Computed values

With ωB97M-V/SMD//B3LYP-D4, we obtain for the intermediate in the aqueous cleavage of the Si-O bond of Si(OSiH3)3-OSiH3 (a cluster model of SiO2) by water (helped by NH3) (3 further explicit waters, etchant at 1 mol/L, associative path; at this point: adduct) a Si–O(leaving group) Wiberg bond index of 0.53, a central Si atomic charge (IAO) of 1.84 e and an IAO partial charge of the leaving oxygen atom of -1.01 e.
With ωB97M-V/SMD//B3LYP-D4, we obtain for the second transition state in the aqueous cleavage of the Si-O bond of Si(OH)2-O in the ring Si(OH)2O(SiH2O)3 (a cluster model of SiO2) by HO2⁻ (keeping its O-O bond) (3 further explicit waters, etchant at 1 mol/L, associative path; at this point: Si-O breaks) a Si–O(leaving group) Wiberg bond index of 0.21, a central Si atomic charge (IAO) of 1.89 e and an IAO partial charge of the leaving oxygen atom of -1.05 e.
Calculations on the third transition state in the aqueous cleavage of the Si-O bond of Si(CH3)2(OH)-OSi(OH)3 (a cluster model of a low-k organosilicate) by HF with H3PO4 (3 further explicit waters, etchant at 1 mol/L, its parts already together, associative path; at this point: Si-O breaks and H transfer) with ωB97M-V/SMD//B3LYP-D4 yield a Si–O(leaving group) Wiberg bond index of 0.33, a central Si atomic charge (IAO) of 1.69 e and an IAO partial charge of the leaving oxygen atom of -0.95 e.
With ωB97M-V/SMD//B3LYP-D4, we obtain for the third intermediate in the aqueous cleavage of the Si-O bond of Si(NH2)2(OH)-OSiH3 (a cluster model of silicon oxynitride) by two HF (3 further explicit waters, etchant at 1 mol/L, its parts already together, associative path; at this point: adduct) a Si–O(leaving group) Wiberg bond index of 0.59, a central Si atomic charge (IAO) of 1.84 e, an IAO partial charge of the leaving oxygen atom of -1.04 e and a Wiberg bond index of the newly formed Si–F bond of 0.48.
Calculations on transition state 3 in the aqueous-phase Si–O scission of the SiO2 model cluster Si(OSiH3)(OH)2-OSiH3 by H3PO4 (1 further explicit water, etchant at 1 mol/L, associative path; at this point: Si-O breaks) with ωB97M-V/SMD//B3LYP-D4 yield a Si–O(leaving group) Wiberg bond index of 0.21, a central Si atomic charge (IAO) of 1.91 e and an IAO partial charge of the leaving oxygen atom of -0.87 e.
With ωB97M-V/SMD//B3LYP-D4, we obtain for the first transition state in the aqueous cleavage of the Si-O bond of Si(CH3)(OH)2-OSiH3 (a cluster model of a low-k organosilicate) by OH⁻ (6 further explicit waters, etchant at 1 mol/L, associative path; at this point: Si-O forms) a Si–O(leaving group) Wiberg bond index of 0.62, a central Si atomic charge (IAO) of 1.78 e, an IAO partial charge of the leaving oxygen atom of -1.03 e and a Si-O Wiberg bond order (forming bond) of 0.23.
Calculations on the first transition state in the aqueous cleavage of the Si-O bond of Si(OH)3-OPO(OH)2 (a cluster model of phosphosilicate glass) by HF2⁻ with NH4⁺ (3 further explicit waters, etchant at 1 mol/L, its parts already together, associative path; at this point: Si-F forms and 2 H transfers) with ωB97M-V/SMD//B3LYP-D4 yield a Si–O(leaving group) Wiberg bond index of 0.65, a central Si atomic charge (IAO) of 1.92 e, an IAO partial charge of the leaving oxygen atom of -0.98 e and a Si-F Wiberg bond order (forming bond) of 0.21.
Calculations on TS2 for H3O⁺-promoted hydrolytic cleavage of the Si–O bond of SiF3–OSiH3, a cluster model of SiO2, in water (2 further explicit waters, etchant at 1 mol/L, associative path; at this point: 2 H transfers) with ωB97M-V/SMD//B3LYP-D4 yield a Si–O(leaving group) Wiberg bond index of 0.51, a central Si atomic charge (IAO) of 2.04 e and an IAO partial charge of the leaving oxygen atom of -0.95 e.
Calculations on the first intermediate in the aqueous cleavage of the Si-O bond of Si(NH2)2(OH)-OSiH3 (a cluster model of silicon oxynitride) by HF with HCl (3 further explicit waters, etchant at 1 mol/L, its parts already together, associative path; at this point: adduct) with ωB97M-V/SMD//B3LYP-D4 yield a Si–O(leaving group) Wiberg bond index of 0.69, a central Si atomic charge (IAO) of 1.87 e, an IAO partial charge of the leaving oxygen atom of -1.02 e and a Wiberg bond index of the newly formed Si–F bond of 0.50.
Calculations on the intermediate in the aqueous cleavage of the Si-O bond of Si(CH3)(OH)2-OSiH3 (a cluster model of a low-k organosilicate) by H3PO4 (2 further explicit waters, etchant at 1 mol/L, associative path; at this point: adduct) with ωB97M-V/SMD//B3LYP-D4 yield a Si–O(leaving group) Wiberg bond index of 0.72, a central Si atomic charge (IAO) of 1.78 e and an IAO partial charge of the leaving oxygen atom of -1.01 e.